Simulation summary

dehydrated a-SiO2 (1.4 free OH nm⁻², strained and exposed Si), reaction [C4H9S]* + Ru(EtCp)2 → EtCp* + [C4H9S]Ru(EtCp) (Ru(EtCp)2 = bis(ethylcyclopentadienyl)ruthenium) at a full inhibitor layer of butanethiol (bound by BuSH → C4H9S* + H*; 0.7 per nm²), in-plane cell area 1.45 nm²; rev-vdW-DF2//r2SCAN+rVV10 (remark: not checked against measurements; one patch of a glass that a learned potential made; the slab has a lower form); reaction energy (from the separated reactants to the adsorbed products): 0.77 eV; reaction energy (from the separated reactants to the separated products): 2.14 eV